DFT results

[PBEsol on r2SCAN+rVV10 geometries] a free-standing (101) film of 6 cation layers cut from tetragonal (P42/nmc) Hf0.5Zr0.5O2, indexed on a 3.6 × 3.6 × 5.2 Å cell, Hf and Zr in alternate planes, bare, doped with 1 Mg for Hf and 1 O vacancy per 45 Å² cell, dopants in the second cation layer (remark: not checked against measurements; the doped film is only metastable): Mg incorporation energy from rock salt MgO with monoclinic HfO₂ formed = -0.001 eV per Mg, dopant-induced shift in the vacuum-level step ΔE_vac (dopant side minus far side) = -0.92 eV